Calculated properties

At the DFT-r2SCAN level, V_Ga near the interface of SiO2 on polar GaN surfaces (1.2 Å into the GaN from interface 2, the N face, (000-1), of GaN against SiO2, at a site bonded to 4 N, Fermi level at the VBM of GaN, against α-Ga) (remark: one site in one model; the defect moves or rebonds away from this site; not checked against measurements) shows a formation energy (charge -1) of 7.22 eV and a formation energy (charge -2) of 8.57 eV. At the HISS level, an interstitial C defect in the near-interface region of a SiO2/4H-SiC(1-100) stack (5.7 Å into the amorphous SiO2 from interface 1, bonded to 1 O + 1 Si at charge +2, bonded to 1 O + 2 Si at charge -2, Fermi level at the VBM of 4H-SiC, against graphite) (remark: one site in one model; includes a wider rearrangement of the stack; its depth differs with its charge; not checked against measurements) shows a formation energy (charge +2) of 2.91 eV. According to DFT-HSE06, amorphous tin zinc oxide (Sn:Zn = 1:2 in atomic ratio) with interstitial hydrogen (mean across 8 OH sites, each with 1 Sn and 2 Zn next to its O, Fermi level at the bottom of the conduction band, with respect to ½H2) (remark: a learned potential made the glass; not checked against measurements) has a formation energy (charge +1) of -0.69 eV. According to RPBE//rev-vdW-DF2, Zr(N(CH3)2)2Cp adsorbed on Al-terminated D023-ZrAl3(110) (remark: the same calculation in rev-vdW-DF2 missed its lab check) has a formation energy (against Zr(s), CH4(g), NH3(g) and H2(g)) of 8.62 eV. According to DFT-HSE06, oxygen vacancy (V_O) in amorphous indium gallium zinc oxide with In:Ga:Zn = 1:3:6 (mean over 10 sampled sites with 1 Ga + 3 Zn around O, Fermi level at the conduction band bottom, relative to ½O2) (remark: a learned potential made the glass; not checked against measurements) has a formation energy (charge +2) of 3.91 eV. At the rev-vdW-DF2 level, CH2NC adsorbed on Al/Cu-terminated η2-CuAl(001) (axes b < c < a) (remark: this method missed its lab check) shows a formation energy (against CH4(g), NH3(g) and H2(g)) of 3.17 eV. According to DFT-r2SCAN, Nb on Hf's site near the interface of amorphous HfO2 on amorphous InGaZn4O7 (0.8 Å into the amorphous HfO2 from interface 1, at a site bonded to 5 O, Fermi level at the VBM of amorphous InGaZn4O7, against bcc Nb and hcp Hf) (remark: one site in one model; includes a wider rearrangement of the stack; not checked against measurements) has a formation energy (charge +1) of -0.29 eV. According to r²SCAN+rVV10//rev-vdW-DF2, SiH3 adsorbed on Si-terminated Mo3Si(110) precovered with 8.9 Si per nm² (1.35 nm² cell) (remark: the same calculation in rev-vdW-DF2 missed its lab check on clean surfaces) has a formation energy (against SiH4(g) and H2(g)) of -0.87 eV and a change in adsorption energy from the clean surface (positive if weaker) of 0.45 eV. According to optB88-vdW//rev-vdW-DF2, an atomic H adsorbate on the Al termination of RuAl(100) after preadsorption of PF3 to a surface density of 1.9 per nm² (1.07 nm² of surface per periodic cell) (remark: the same calculation in rev-vdW-DF2 missed its lab check on clean surfaces) has a formation energy (against H2(g)) of -0.25 eV and a change in adsorption energy from the clean surface (positive if weaker) of 0.00 eV. At the optB88-vdW//rev-vdW-DF2 level, SiH2Cl adsorbed on the I-precovered Si-terminated C54-TiSi2(111) surface (5.9 I/nm²) (1.36 nm² of surface per periodic cell) (remark: the same calculation in rev-vdW-DF2 missed its lab check on clean surfaces; the layer has a lower arrangement that the search missed) shows a formation energy (against SiH4(g), HCl(g) and H2(g)) of -0.89 eV and a change in adsorption energy from the clean surface (positive if weaker) of 0.46 eV. At the RPBE//rev-vdW-DF2 level, cyclo[C(CH3)N(CH3)SiN(CH3)](ads) on Ni(111) (remark: the same calculation in rev-vdW-DF2 missed its lab check) shows a formation energy (against CH4(g), NH3(g), SiH4(g) and H2(g)) of 5.33 eV. At the r²SCAN+rVV10//rev-vdW-DF2 level, adsorbed CCCH2CC(O)O on Ir(100) (remark: the same calculation in rev-vdW-DF2 missed its lab check) shows a formation energy (against CH4(g), H2O(g) and H2(g)) of 6.03 eV. At the DFT-HSE06 level, oxygen interstitial close to the amorphous ZrO2/amorphous Al2O3 interface (1.5 Å into the amorphous Al2O3 from interface 1, bonded to 1 Al + 3 Zr at charge +2, bonded to 3 Al + 1 Zr at charge -2, Fermi level at the VBM of amorphous ZrO2, against O2 molecules) (remark: one site in one model; includes a wider rearrangement of the stack; not converged with the cell's size; not checked against measurements) shows a formation energy (charge -2) of 3.52 eV. At the HISS level, an Al vacancy near the interface of pseudomorphic Al0.5Ga0.5N on GaN(0001) (1.0 Å into the Al0.5Ga0.5N from interface 2, the N face, (000-1), of GaN against Al0.5Ga0.5N, at a site bonded to 4 N, Fermi level at the VBM of GaN, against fcc Al) (remark: one site in one model; the defect moves or rebonds away from this site; not converged with the cell's size; a hybrid's energy for a metal is a doubtful reference; not checked against measurements) shows a formation energy (charge +4) of 6.67 eV and a formation energy (charge +3) of 7.06 eV. At the DFT-HSE06 level, Ga_Hf defect near the interface between amorphous HfO2 and the amorphous InGa3Zn2O8 beneath it (1.9 Å into the amorphous HfO2 from interface 1, at a site bonded to 6 O, Fermi level at the VBM of amorphous InGa3Zn2O8, against α-Ga and hcp Hf) (remark: one site in one model; not converged with the cell's size; a hybrid's energy for a metal is a doubtful reference; not checked against measurements) shows a formation energy (charge +1) of 4.76 eV. According to r²SCAN+rVV10//rev-vdW-DF2, OH on Br-precovered Mo(321) (7.2 Br/nm²) (1.11 nm² of surface per periodic cell) (remark: the same calculation in rev-vdW-DF2 missed its lab check on clean surfaces) has a formation energy (against H2O(g) and H2(g)) of -1.38 eV and a change in adsorption energy from the clean surface (positive if weaker) of 0.61 eV. At the optB88-vdW//rev-vdW-DF2 level, Hf(MeCp)(CH3) adsorbed on Si-terminated HfSi(210) (axes b < c < a) (remark: the same calculation in rev-vdW-DF2 missed its lab check) shows a formation energy (against Hf(s), CH4(g) and H2(g)) of 4.30 eV. At the HISS level, interstitial O near the interface of amorphous HfO2 on monolayer WS2 (3.7 Å into the amorphous HfO2 from interface 2, bonded to 2 Hf at charge 0, bonded to 4 Hf at charge -2, Fermi level at the VBM of monolayer WS2, against O2 molecules) (remark: one site in one model; the defect moves or rebonds away from this site; not checked against measurements) shows a formation energy (charge 0) of 0.85 eV. At the DFT-HSE06 level, interstitial F in a non-crystalline In-Ga-Zn mixed oxide (In:Ga:Zn = 1:4:1 by moles of metal) (mean over 3 sites with 2 Ga around the defect's anion, Fermi level at the conduction band minimum, against ½F2) (remark: a learned potential made the glass; not checked against measurements) shows a formation energy (charge -1) of -3.28 eV. According to RPBE//rev-vdW-DF2, Pt(CH3)3Cp adsorbed on Si-terminated PtSi(011) (axes b < a < c) precovered with 3.8 CH3 per nm² (1.58 nm² cell) (remark: the same calculation in rev-vdW-DF2 missed its lab check on clean surfaces) has a formation energy (against Pt(CH3)3Cp(g)) of 0.26 eV. At the DFT-HSE06 level, the V_O+H complex in a-InSnO with In:Sn = 1:1 (mean over sites, EF = E_CBM, vs. ½O2 and ½H2) (remark: a learned potential made the glass; not checked against measurements; some of its traps are shallow in r2SCAN, and may ionise in a larger cell; at some sites another trap is over 1 eV lower) shows a formation energy (charge -1) of 4.53 eV. According to optB88-vdW//rev-vdW-DF2, atomic H on Al–Ni-terminated NiAl(110) in the presence of 3.2 adsorbed CH2CHCH2 per nm² (0.94 nm² of surface per periodic cell) (remark: the same calculation in rev-vdW-DF2 missed its lab check on clean surfaces; the layer rearranges into a lower form than its reference) has a formation energy (against H2(g)) of -0.34 eV and a change in adsorption energy from the clean surface (positive if weaker) of -0.09 eV. According to DFT-r2SCAN, interstitial C near the interface of amorphous Al2O3 on amorphous InGaZn4O7 (0.1 Å into the amorphous Al2O3 from interface 2, bonded to 2 O + 1 Zn at charge +3, bonded to 1 Ga + 1 O + 1 Zn at charge 0, Fermi level at the VBM of amorphous InGaZn4O7, against graphite) (remark: one site in one model; includes a wider rearrangement of the stack; the defect moves or rebonds away from this site; not checked against measurements) has a formation energy (charge +2) of -1.43 eV. At the rev-vdW-DF2 level, HCO adsorbed on Ru(10-15) precovered with 1.8 (EtCp) per nm² (1.69 nm² cell) (remark: this method missed its lab check on clean surfaces) shows a formation energy (against CH4(g), H2O(g) and H2(g)) of 0.81 eV.